* chromium vanadate (CrVO4) in P-42_1m, no. 113, (100) biaxial strain, ε_∥ = +2.4%, ε_⊥ = 0: PBEsol+U magnetic moment 0.50 μB/atom